Calculated properties

Ba$_2$SrTi$_3$O$_9$ in Amm2, biaxially strained by +0.8% in the (001) plane by DFT (PBEsol) => electron effective mass 0.66 m_0
YLuO$_3$ in P3m1, biaxially strained by -1.5% in the (0001) plane by DFT (PBE) => electron effective mass 0.48 m_0
2H-tungsten(IV) selenide in P6$_3$/mmc, biaxially strained by +0.75% in the (0001) plane by DFT (PBE) => electron effective mass 0.51 m_0
Mg$_2$Zn$_3$O$_5$ in Imm2, biaxially strained by +0.5% in the (001) plane by DFT-LDA => electron effective mass 0.25 m_0
Mg$_4$Zn$_3$O$_7$ in R$\bar{3}$m by r2SCAN meta-GGA => electron effective mass 0.38 m_0
Li$_2$TaPO$_6$ in R3 by DFT (PBE) => electron effective mass 1.20 m_0
orthorhombic tridymite (silicon dioxide) in C222$_1$ by DFT-LDA => electron effective mass 0.66 m_0 [measured: SiO2 (amorphous): electron mass = 0.5 m_e (film, tunnelling effective mass, thermally grown thin oxide, Fowler-Nordheim tunnelling)]
In$_3$AlO$_6$ in R3, biaxially strained by +0.8% in the (0001) plane by DFT (PBEsol) => electron effective mass 0.20 m_0
KAgSnF$_6$ in F$\bar{4}$3m by PBE+D3(BJ) => electron effective mass 0.52 m_0
La$_2$LuAl$_3$O$_9$ in Cmmm, at a pressure of 6 GPa by DFT (PBE) => electron effective mass 0.53 m_0
TiSnS$_4$ in P3m1, at a pressure of 0.5 GPa by GLLB-SC => electron effective mass 0.80 m_0
Cd$_4$HfSnO$_8$ in P2/m, biaxially strained by -1% in the (010) plane by DFT (PBE) => electron effective mass 0.18 m_0
Mg$_2$Cd$_3$Hg$_3$Se$_8$ in P222 by vdW-DF-cx => electron effective mass 0.06 m_0
GaAl$_3$B$_2$P$_6$ in Cm, biaxially strained by -1.5% in the (100) plane by DFT (PBE) => electron effective mass 0.33 m_0
Ga2AlPAs2 in I-4m2 by DFT (PBEsol) => electron effective mass 0.08 m_0
Ga3AlO6 in Cm, +2% biaxial strain in the (001) plane by DFT (PBE) => electron effective mass 0.25 m_0
TaNO in C2/m, -0.8% uniaxial strain parallel to [100] by RPBE => electron effective mass 1.10 m_0
Cs$_2$PbSnI$_6$ in P4/m, biaxially strained by -3.6% in the (001) plane by DFT (PBEsol) => electron effective mass 0.12 m_0
Sn2GeSiO8 in Cmm2 by DFT (PBE) => electron effective mass 0.24 m_0
NaLiCu$_2$Te$_2$ in P$\bar{3}$m1 by DFT-LDA => electron effective mass 0.09 m_0
GaAlN$_2$ in P$\bar{6}$m2 by DFT (PBEsol) => electron effective mass 0.22 m_0
PbSrPt$_2$O$_6$ in P$\bar{6}$m2 by DFT (PBEsol) => electron effective mass 0.73 m_0
BiSbSe$_3$, 2D sheet by GLLB-SC => electron effective mass 0.15 m_0
Mg$_2$Zn$_2$TeSe$_3$ in Fmm2 by PBE+D3(BJ) => electron effective mass 0.14 m_0